Relaxed structures from a DFT study of SiI3 adsorbed on Si-terminated ZrSi2(021) (axes c < a < b)

They can include metastable forms and reference structures, such as a clean host or a free molecule. Learned potentials proposed many of the starting structures, and made any amorphous part.

A slab (I3Si37Zr18), relaxed in rev-vdW-DF2 with the first 30 atoms held:
58
Lattice="9.9472 0 0 -3.7619 9.2084 0 0 0 25" pbc="T T F"
Si 2.498 0.55 6
Si 4.559 3.619 6
Si 6.621 6.689 6
Si 7.399 1.712 6.352
Si -0.487 4.781 6.352
Si 1.575 7.851 6.352
Zr 9.669 0.187 7.045
Zr 1.783 3.256 7.045
Zr 3.845 6.326 7.045
Zr 4.782 1.242 7.301
Zr 6.844 4.311 7.301
Zr -1.041 7.381 7.301
Si -0.833 2.787 7.994
Si 1.229 5.856 7.994
Si 3.291 8.926 7.994
Si 2.007 0.879 8.345
Si 4.068 3.949 8.345
Si 6.13 7.018 8.345
Si 5.917 2.707 9.291
Si -1.969 5.777 9.291
Si 0.093 8.846 9.291
Si 8.756 0.8 9.642
Si 0.871 3.869 9.642
Si 2.932 6.939 9.642
Zr 3.141 2.345 10.335
Zr 5.202 5.414 10.335
Zr -2.683 8.484 10.335
Zr 6.14 0.33 10.591
Zr 8.202 3.4 10.591
Zr 0.316 6.469 10.591
Si 0.513 1.899 11.257
Si 2.572 4.952 11.266
Si 4.631 8.026 11.304
Si -0.409 9.198 11.649
Si 5.405 3.058 11.674
Si -2.475 6.098 11.652
Si 7.225 1.817 12.595
Si -0.659 4.889 12.583
Si 1.423 7.966 12.578
Si 2.231 2.929 12.952
Si 4.276 5.952 13.04
Si -3.541 9.151 12.982
Zr -1.228 7.529 13.6
Zr 4.551 1.388 13.652
Zr 6.628 4.434 13.718
Zr -0.399 2.497 13.865
Zr 1.66 5.556 13.853
Zr 3.72 8.623 13.901
Si 6.065 7.145 14.26
Si 1.845 1.049 14.531
Si 3.798 3.985 14.529
Si 7.027 1.936 14.931
Si -0.839 5.043 14.923
Si 1.169 8.092 14.904
Si 6.087 7.208 16.566
I 6.124 4.687 17.003
I 3.919 8.216 17.334
I -1.989 8.161 17.892
